At the DFT-PBEsol level, m-Hf0.5Zr0.5O2 (space group P21/c) with substitutional Al at 6.25% and Ti at 3.12% of cation sites plus charge-compensating vacancies at 1.56% of O sites (relaxed lattice parameters and positions (zero stress), one Zr15Hf14Al2TiO63 SQS, no configurational averaging) shows an εr^S (static, mean) of 19.9, a smallest principal value of εr^S (static) of 16.3, a middle principal static relative permittivity at fixed strain of 20.3 and a largest principal static dielectric constant at fixed strain of 23.1.
At the r2SCAN+rVV10 with PBEsol's Born charges and ε∞ level, a perovskite BaZrO3 supercell of 8 formula units with 1 Ba replaced by Zr and another 1 Ba removed (minimum-energy configuration among those tried, full stress relaxation, space group 25, pseudocubic axes a ≤ b ≤ c, no domain walls, at 0 K, fixed strain) (remark: this method missed its lab check; the cell is polar, so this may be a frozen ferroelectric's response) shows an average static dielectric constant of 32.8, an a-axis static dielectric constant of 29.6, a static dielectric tensor component εbb of 35.0 and a static relative permittivity along the c axis of 33.9.
At the DFT-HSE06 level, vacancy-compensated C-doped tetragonal ZrO2 (P42/nmc), with C on 1.56% of anion sites and vacancies on 1.56% of O sites (Zr32CO62 cell at its equilibrium lattice parameters) (remark: the same calculation in r2SCAN+rVV10 missed its lab check) shows an εr^S (static, mean) of 48.7, a smallest principal value of εr^S (static) of 19.4, a middle principal static relative permittivity at fixed strain of 61.5 and a largest principal static dielectric constant at fixed strain of 65.1.
According to DFT (LDA), polar orthorhombic (Pca21) Hf0.5Zr0.5O2 with Y on 3.12% of the cation sites and P on 3.12% of the cation sites (stress-free, one quasi-random Hf15Zr15YPO64 cell) has an εr^S (static, mean) of 23.0, a static dielectric constant for E ∥ a (long axis), clamped cell of 20.1, a b-axis static k value at fixed strain of 24.5 and a κ along the polar axis c (static, fixed strain) of 24.2.
At the r2SCAN+rVV10 level, Nd-doped polar orthorhombic ZrO2 (Pca2₁) with Nd on 6.25% of cation sites and charge-compensating vacancies on 1.56% of O sites ((111) layer biaxially strained by -2%, one Zr30Nd2O63 quasirandom cell, no configurational averaging) (remark: not checked against measurements; functionals disagree widely) shows an εr^S (static, mean) of 26.2, a static relative permittivity εr along the film normal at constant strain of 28.4, a static dielectric constant for E ∥ a (long axis), clamped cell of 21.5, a b-axis static k value at fixed strain of 25.9 and a κ along the polar axis c (static, fixed strain) of 31.3.
According to DFT-PBEsol, monoclinic (P21/c) Hf0.5Zr0.5O2 where Sc occupies 3.12% of the cation sites and H occupies 1.56% of the anion sites (relaxed lattice parameters and positions (zero stress), one Zr16Hf15ScO63H SQS, no configurational averaging) has an εr^S (static, mean) of 19.2, a smallest principal value of εr^S (static) of 15.8, a middle principal static relative permittivity at fixed strain of 19.9 and a largest principal static dielectric constant at fixed strain of 21.7.
According to r2SCAN+rVV10 with PBEsol's Born charges and ε∞, Ga-substituted rutile TiO2 with interstitial lithium (16-f.u. supercell, 1 Ga_Ti, 1 Li_i) (single-domain Cm phase, lowest-energy configuration sampled, clamped at its stress-free lattice, 0 K, parent rutile axes ordered a ≤ b) (remark: this method missed its lab check; the rutile cell can't hold a distortion that may lower it; undoped rutile TiO2 comes out much too soft) has an average static dielectric constant of 107, an a-axis static dielectric constant of 87.9, a static dielectric tensor component εbb of 92.2 and a static relative permittivity along the c axis of 139.
According to r2SCAN+rVV10 with PBEsol's Born charges and ε∞, Ruddlesden-Popper Sr4Ti3O10 with 2 Pb for Sr in 2 formula units (lowest arrangement found, stress-free, space group P-1, the ideal Ruddlesden-Popper cell's axes a ≤ b, single domain at 0 K and fixed strain) (remark: this method missed its lab check; functionals disagree on whether it's polar) has an average static dielectric constant of 267, an a-axis static dielectric constant of 259, a static dielectric tensor component εbb of 457 and a static relative permittivity along the c axis of 84.4.